First-principles data

| formula | system | functional | remark | result |
|---|---|---|---|---|
| reaction Hf(N(CH3)2)3Cp(g) + SiHCl3(g) → HfSi(s) + 7/2 C2H4(g) + 3 HCN(g) + CH4(g) + 3 HCl(g) | - | r2SCAN+rVV10//rev-vdW-DF2 | this method missed its lab check, putting depositions too far uphill | ΔE_rxn (electronic) 10.13 eV; free energy of reaction, ΔGr, at 200 °C and a partial pressure of 1 bar for each gas 3.29 eV; free energy of reaction, ΔGr, at 300 °C and a partial pressure of 1 bar for each gas 2.02 eV; free energy of reaction, ΔGr, at 400 °C and a partial pressure of 1 bar for each gas 0.76 eV |
| the reaction Mo((CH3)3CN)2(N(CH3)2)2(g) + 2 SiH3N(CH3)2(g) → MoSi2(s) + 2 CH3C(CH2)CH3(g) + 2 CH3NCH2(g) + 4 HCN(g) + 9 H2(g) | - | rev-vdW-DF2 | this method missed its lab check, putting depositions too far uphill | ΔE_rxn (electronic) 10.07 eV; free energy of reaction, ΔGr, at 200 °C and a partial pressure of 1 bar for each gas -0.94 eV; free energy of reaction, ΔGr, at 300 °C and a partial pressure of 1 bar for each gas -2.83 eV; free energy of reaction, ΔGr, at 400 °C and a partial pressure of 1 bar for each gas -4.74 eV |
| reaction 2 Ni(iPr-dad)2(g) + 3 AlH3(N(CH3)3)(g) → Ni2Al3(s) + 3 N(CH3)3(g) + 32/3 CH3CCH(g) + 19/6 H2(g) + 8 NH3(g) | iPr-dad: 1,4-diisopropyl-1,4-diazabutadiene | optB88-vdW//rev-vdW-DF2 | this method missed its lab check, putting depositions too far uphill | ΔE_rxn (electronic) 17.50 eV; free energy of reaction, ΔGr, at 200 °C and a partial pressure of 1 bar for each gas 0.68 eV; free energy of reaction, ΔGr, at 300 °C and a partial pressure of 1 bar for each gas -2.55 eV; free energy of reaction, ΔGr, at 400 °C and a partial pressure of 1 bar for each gas -5.76 eV |
| the reaction Pt(CH3)2(cod)(g) + 5/2 chd(g) → Pt(s) + 7/2 C6H6(g) + C2H4(g) + C2H2(g) + 11/2 H2(g) | chd: 1,3-cyclohexadiene, cod: 1,5-cyclooctadiene | rev-vdW-DF2 | this method missed its lab check, putting depositions too far uphill | ΔE_rxn (electronic) 2.83 eV; free energy of reaction, ΔGr, at 200 °C and a partial pressure of 1 bar for each gas -3.16 eV; free energy of reaction, ΔGr, at 300 °C and a partial pressure of 1 bar for each gas -4.15 eV; free energy of reaction, ΔGr, at 400 °C and a partial pressure of 1 bar for each gas -5.15 eV |
| reaction Ni(CH2CHCH2)2(g) + 4 SiH4(g) → NiSi2(s) + 2 SiH3CH2CHCH2(g) + 5 H2(g) | - | rev-vdW-DF2 | this method missed its lab check, putting depositions too far uphill | ΔE_rxn (electronic) -2.67 eV; free energy of reaction, ΔGr, at 200 °C and a partial pressure of 1 bar for each gas -3.84 eV; free energy of reaction, ΔGr, at 300 °C and a partial pressure of 1 bar for each gas -4.06 eV; free energy of reaction, ΔGr, at 400 °C and a partial pressure of 1 bar for each gas -4.31 eV |
| the reaction 2 Cu(s) + N2O(g) → Cu2O(s) + N2(g) | - | optB88-vdW//rev-vdW-DF2 | not checked against measurements | ΔE_rxn (electronic) -1.97 eV; free energy of reaction, ΔGr, at 200 °C and a partial pressure of 1 bar for each gas -2.03 eV; free energy of reaction, ΔGr, at 300 °C and a partial pressure of 1 bar for each gas -2.03 eV; free energy of reaction, ΔGr, at 400 °C and a partial pressure of 1 bar for each gas -2.04 eV |
| the reaction Ni(CO)4(g) + Al(CH3)3(g) → NiAl(s) + 4 CO(g) + 3 CH3(g) | - | rev-vdW-DF2 | this method missed its lab check, putting depositions too far uphill | ΔE_rxn (electronic) 6.90 eV; free energy of reaction, ΔGr, at 200 °C and a partial pressure of 1 bar for each gas 3.27 eV; free energy of reaction, ΔGr, at 300 °C and a partial pressure of 1 bar for each gas 2.60 eV; free energy of reaction, ΔGr, at 400 °C and a partial pressure of 1 bar for each gas 1.94 eV |
| overall reaction WBr5(g) + (5/2) BH3(g) → W(s) + (5/2) BHBr2(g) + (5/2) H2(g) | - | rev-vdW-DF2 | this method missed its lab check, putting depositions too far uphill | ΔE_rxn (electronic) -2.99 eV; free energy of reaction, ΔGr, at 200 °C and a partial pressure of 1 bar for each gas -3.94 eV; free energy of reaction, ΔGr, at 300 °C and a partial pressure of 1 bar for each gas -4.10 eV; free energy of reaction, ΔGr, at 400 °C and a partial pressure of 1 bar for each gas -4.26 eV |
| reaction Ru(Me-amd)2(CO)2(g) + chd(g) → Ru(s) + cyclo[CH2CH2CH2CH2CHCH](g) + 2 CH3NC(CH3)NCH2(g) + 2 CO(g) | Me-amd: N,N'-dimethylacetamidinate, chd: 1,3-cyclohexadiene | rev-vdW-DF2 | this method missed its lab check, putting depositions too far uphill | ΔE_rxn (electronic) 3.31 eV; free energy of reaction, ΔGr, at 200 °C and a partial pressure of 1 bar for each gas 0.94 eV; free energy of reaction, ΔGr, at 300 °C and a partial pressure of 1 bar for each gas 0.50 eV; free energy of reaction, ΔGr, at 400 °C and a partial pressure of 1 bar for each gas 0.07 eV |
| the reaction Ni(iPr-dad)2(g) + 1/2 Si2Cl6(g) + 7/2 H2(g) → NiSi(s) + 4 CH3CCH(g) + 2 C2H4(g) + 3 HCl(g) + 4 NH3(g) | iPr-dad: 1,4-diisopropyl-1,4-diazabutadiene | r2SCAN+rVV10//rev-vdW-DF2 | this method missed its lab check, putting depositions too far uphill | ΔE_rxn (electronic) 9.90 eV; free energy of reaction, ΔGr, at 200 °C and a partial pressure of 1 bar for each gas 2.72 eV; free energy of reaction, ΔGr, at 300 °C and a partial pressure of 1 bar for each gas 1.29 eV; free energy of reaction, ΔGr, at 400 °C and a partial pressure of 1 bar for each gas -0.11 eV |
| the reaction Zr(CH3)2Cp2(g) + 4 SiH3Cl(g) → ZrSi2(s) + CpH(g) + 2 SiCl2(g) + 7/2 C2H4(g) + 4 H2(g) | - | rev-vdW-DF2 | this method missed its lab check, putting depositions too far uphill | ΔE_rxn (electronic) 3.54 eV; free energy of reaction, ΔGr, at 200 °C and a partial pressure of 1 bar for each gas -0.09 eV; free energy of reaction, ΔGr, at 300 °C and a partial pressure of 1 bar for each gas -0.83 eV; free energy of reaction, ΔGr, at 400 °C and a partial pressure of 1 bar for each gas -1.56 eV |
| the reaction Cu(hfac)(cod)(g) + 3/8 Si2H6(g) → Cu(s) + 3/4 SiH3OC(CF3)(CHC(CF3)(O))(g) + 5/8 cyclo[CH2CHCHCH2CHCHCHCH](g) + 3/8 cyclo[CHCHCHCHCHCHCHCH](g) + 3/8 C2H4(g) + 1/2 CO(g) + 3/2 HF(g) | cod: 1,5-cyclooctadiene, hfac: hexafluoroacetylacetonate | rev-vdW-DF2 | this method missed its lab check, putting depositions too far uphill | ΔE_rxn (electronic) 1.28 eV; free energy of reaction, ΔGr, at 200 °C and a partial pressure of 1 bar for each gas -1.08 eV; free energy of reaction, ΔGr, at 300 °C and a partial pressure of 1 bar for each gas -1.53 eV; free energy of reaction, ΔGr, at 400 °C and a partial pressure of 1 bar for each gas -1.98 eV |
| deposition of one formula unit of solid ScSi from one ScI3(g) and 5/2 SiH2Cl2(g), releasing 3/2 SiI2(g) and 5 HCl(g) | - | optB88-vdW//rev-vdW-DF2 | this method missed its lab check, putting depositions too far uphill | ΔE_rxn (electronic) 6.31 eV; free energy of reaction, ΔGr, at 200 °C and a partial pressure of 1 bar for each gas 4.40 eV; free energy of reaction, ΔGr, at 300 °C and a partial pressure of 1 bar for each gas 4.03 eV; free energy of reaction, ΔGr, at 400 °C and a partial pressure of 1 bar for each gas 3.66 eV |
| reaction of 2 Ni(CH2CHCH2)2 with 3 SiH2Cl2, both gaseous, to give solid Ni2Si plus 2 SiHCl3 and 4 CH3CHCH2 in the gas phase | - | rev-vdW-DF2 | this method missed its lab check, putting depositions too far uphill | ΔE_rxn (electronic) -5.19 eV; free energy of reaction, ΔGr, at 200 °C and a partial pressure of 1 bar for each gas -5.76 eV; free energy of reaction, ΔGr, at 300 °C and a partial pressure of 1 bar for each gas -5.94 eV; free energy of reaction, ΔGr, at 400 °C and a partial pressure of 1 bar for each gas -6.11 eV |
| the reaction 5 Mo(C6H6)2(g) + 3 SiH4(g) → Mo5Si3(s) + 10 C6H6(g) + 6 H2(g) | - | r2SCAN+rVV10//rev-vdW-DF2 | this method missed its lab check, putting depositions too far uphill | ΔE_rxn (electronic) -11.11 eV; free energy of reaction, ΔGr, at 200 °C and a partial pressure of 1 bar for each gas -16.49 eV; free energy of reaction, ΔGr, at 300 °C and a partial pressure of 1 bar for each gas -17.57 eV; free energy of reaction, ΔGr, at 400 °C and a partial pressure of 1 bar for each gas -18.67 eV |
| reaction 48/5 Ti5Si3(s) + Ti(N(CH3)2)2Cl2(g) → 36/5 Ti5Si4(s) + TiCl2(s) + 6 TiH2(s) + 4 TiC(s) + 2 TiN(s) | - | r2SCAN+rVV10//rev-vdW-DF2 | this method missed its lab check, putting depositions too far uphill | ΔE_rxn (electronic) -15.17 eV; free energy of reaction, ΔGr, at 200 °C and a partial pressure of 1 bar for each gas -13.86 eV; free energy of reaction, ΔGr, at 300 °C and a partial pressure of 1 bar for each gas -13.39 eV; free energy of reaction, ΔGr, at 400 °C and a partial pressure of 1 bar for each gas -12.91 eV |
| reaction of gaseous TiCl4 with 3 SiH3N(CH3)2(g) to give solid TiSi, 3 CH3NCH2(g), 2 SiCl2(g) and 6 H2(g) | - | RPBE//rev-vdW-DF2 | this method missed its lab check, putting depositions too far uphill | ΔE_rxn (electronic) 6.58 eV; free energy of reaction, ΔGr, at 200 °C and a partial pressure of 1 bar for each gas 1.49 eV; free energy of reaction, ΔGr, at 300 °C and a partial pressure of 1 bar for each gas 0.60 eV; free energy of reaction, ΔGr, at 400 °C and a partial pressure of 1 bar for each gas -0.31 eV |
| the reaction Mo(CH2CHCH2)Cp(CO)2(g) + 7 H2(g) → Mo(s) + CH2CCH2(g) + 2 CO(g) + 5 CH4(g) | - | rev-vdW-DF2 | this method missed its lab check, putting depositions too far uphill | ΔE_rxn (electronic) -2.29 eV; free energy of reaction, ΔGr, at 200 °C and a partial pressure of 1 bar for each gas -2.16 eV; free energy of reaction, ΔGr, at 300 °C and a partial pressure of 1 bar for each gas -2.31 eV; free energy of reaction, ΔGr, at 400 °C and a partial pressure of 1 bar for each gas -2.43 eV |
| reaction Sc(Me-amd)Cp2(g) + 3 [AlCl3]2(g) + 8 H2(g) → Al3Sc(s) + Al(Me-amd)Cl2(g) + 2 AlCp(g) + 16 HCl(g) | Me-amd: N,N'-dimethylacetamidinate | rev-vdW-DF2 | this method missed its lab check, putting depositions too far uphill | ΔE_rxn (electronic) 21.84 eV; free energy of reaction, ΔGr, at 200 °C and a partial pressure of 1 bar for each gas 16.59 eV; free energy of reaction, ΔGr, at 300 °C and a partial pressure of 1 bar for each gas 15.53 eV; free energy of reaction, ΔGr, at 400 °C and a partial pressure of 1 bar for each gas 14.49 eV |
| reaction 5 Ti(N(CH3)2)4(g) + 3 SiH4(g) → Ti5Si3(s) + 20 CH3NCH2(g) + 16 H2(g) | - | r2SCAN+rVV10//rev-vdW-DF2 | this method missed its lab check, putting depositions too far uphill | ΔE_rxn (electronic) 29.22 eV; free energy of reaction, ΔGr, at 200 °C and a partial pressure of 1 bar for each gas 7.39 eV; free energy of reaction, ΔGr, at 300 °C and a partial pressure of 1 bar for each gas 3.57 eV; free energy of reaction, ΔGr, at 400 °C and a partial pressure of 1 bar for each gas -0.28 eV |
| reaction Zn(C2H5)2(g) + 1/2 [RhCl(CO)2]2(g) → Rh(s) + Zn(C2H5)Cl(g) + 1/2 C2H4(g) + 1/2 C2H6(g) + 2 CO(g) | - | rev-vdW-DF2 | this method missed its lab check, putting depositions too far uphill | ΔE_rxn (electronic) 0.71 eV |
| reaction Ru(CO)5(g) + 3/2 AlH(CH3)2(g) → RuAl(s) + 1/2 Al(CH3)3(g) + 5 CO(g) + 3/2 CH4(g) | - | r2SCAN+rVV10//rev-vdW-DF2 | this method missed its lab check, putting depositions too far uphill | ΔE_rxn (electronic) 0.38 eV; free energy of reaction, ΔGr, at 200 °C and a partial pressure of 1 bar for each gas -2.35 eV; free energy of reaction, ΔGr, at 300 °C and a partial pressure of 1 bar for each gas -2.90 eV; free energy of reaction, ΔGr, at 400 °C and a partial pressure of 1 bar for each gas -3.44 eV |
| reaction Co(iPr-amd)2(g) + 8 O3(g) → Co(s) + 12 CO2(g) + 4 HCN(g) + 15 H2(g) | iPr-amd: N,N'-diisopropylacetamidinate | RPBE//rev-vdW-DF2 | this method missed its lab check, putting depositions too far uphill | ΔE_rxn (electronic) -49.91 eV; free energy of reaction, ΔGr, at 200 °C and a partial pressure of 1 bar for each gas -66.78 eV; free energy of reaction, ΔGr, at 300 °C and a partial pressure of 1 bar for each gas -69.67 eV; free energy of reaction, ΔGr, at 400 °C and a partial pressure of 1 bar for each gas -72.59 eV |
| reaction Ni(Me-amd)2(g) + 15/2 O2(g) → Ni(s) + 4 CO2(g) + 4 HCN(g) + 7 H2O(g) | Me-amd: N,N'-dimethylacetamidinate | r2SCAN+rVV10//rev-vdW-DF2 | this method missed its lab check, putting depositions too far uphill | ΔE_rxn (electronic) -25.31 eV; free energy of reaction, ΔGr, at 200 °C and a partial pressure of 1 bar for each gas -30.06 eV; free energy of reaction, ΔGr, at 300 °C and a partial pressure of 1 bar for each gas -30.99 eV; free energy of reaction, ΔGr, at 400 °C and a partial pressure of 1 bar for each gas -31.92 eV |